Compound, System, Method, Remark, Result
β-Ga2O3, "complex of a Ga vacancy and O-site S, Ga site with 4 O neighbours at a mean 1.84 Å and O site with 3 Ga neighbours at a mean 1.87 Å, magnetic moment 1 μ_B at q = 0 and 0 μ_B at q = -1", r2SCAN + one-dimensional multiphonon theory with HSE06 coupling, "the same atoms are lower as another defect; such values missed their lab check badly, and real capture can be far faster", "direct multiphonon electron capture cross-section at room temperature, charge state 0 7.2e-17 cm²"
F-terminated m-HfO2(-111) (18.3 F nm⁻²), "ligand transfer F* + CH3COOH → CH3COO* + HF, which hands CH3COO to a top Hf atom (originally bonded to 5 F and 3 O), 1.31 nm^2 surface supercell", rev-vdW-DF2//r2SCAN+rVV10, "not checked against measurements; other bonds change too; the starting site has a lower form; the surface is metastable, as it has a lower form", "final-state energy before desorption, relative to the separated reactants -0.35 eV"
"bare hexagonal La2O3(0001) after exchange of 5.8 O/nm², each for 2 Cl", "removal of one surface atom as LaCl3(g), 1.20 nm^2 surface supercell", r2SCAN+rVV10, "not checked against measurements; a rebuilt layer, which a real surface needn't reach; an upper bound", "removal energy at the easiest site found, with any ligands taken from the surface 6.36 eV"
tetragonal SrTiO3, "Ti-site Cu, net magnetization 1 μB (q = +2), 0 μB (q = +1)", HSE06 hybrid DFT, a lower electronic state was found; depends on the cell's size; may include a distortion of the host itself; such energies were too low in their lab check, "vertical emission energy for radiative electron capture at charge state +2 1.34 eV; E_opt (vertical), hole photoionization to the valence band from charge +2 2.02 eV"
melt-quenched amorphous InGaZnO4 (quench rate 3 K/ps), "Zn atom (bonded to 3 O; 2.45 Å from the defect) at interstitial H (charge -1; as a hydroxyl; nearest metals Zn at 2.5 Å, In at 2.5 Å, Zn at 2.5 Å, In at 2.6 Å and Zn at 2.6 Å)", HSE06 on r2SCAN geometries, "such values missed their lab check; a learned potential made the glass; it may ionize in a larger cell; metals trap two of the electrons, and in HSE06 such forms are almost never as stable as charge +1; includes a lasting rearrangement of the glass", ⁶⁷Zn quadrupole coupling C_Q (eQV_zz/h) 20.9 MHz
the reaction CH3OH* → CH2OH* + H* on Ru(10-15) precovered with 1.8 (Cp) per nm², 1.69 nm² cell, rev-vdW-DF2, "this method missed its lab check on clean surfaces' barriers; the barrier may be too high, as the path starts above the reactants' lowest state", activation energy from the adsorbed reactant 0.68 eV; transition-state energy relative to the separately adsorbed products 0.97 eV
"interstitial Co atom in amorphous hydrogenated silicon carbonitride, a-SiCN:H, containing 21 at.% H", "energetically preferred site of each cell, arithmetic mean over cells", HSE06 on r2SCAN geometries, not checked against measurements; the glass is a bond-switching model; the guest binds to a flaw of the glass in some cells, (+2/+1) double donor level above the valence band 0.74 eV; (+1/0) donor level above the valence band 1.94 eV; (0/-1) acceptor level above the valence band 2.36 eV
amorphous Ga-Zn-O with Ga:Zn = 1:5, "Zn atom (neighbours O at 1.82, 1.87 and 2.02 Å; nearest metal Ga at 2.86 Å; 2.08 Å from the defect) at an O vacancy with one H 2.4 Å away (charge 0; as H on metal; the missing O was bonded to 1 Ga and 3 Zn; the metals nearest to the vacant site are Ga at 1.7 Å, Zn at 2.1 Å, Zn at 2.1 Å, Zn at 2.5 Å and Ga at 3.2 Å)", r2SCAN meta-GGA, a learned potential made the glass; this form is never the stable one in HSE06, site-projected s spin magnetisation (PAW sphere) -0.002 electrons; α minus β p-electron population in the atom's PAW sphere 0.009 electrons; l = 2 spin population in the atom's PAW augmentation sphere 0.014 electrons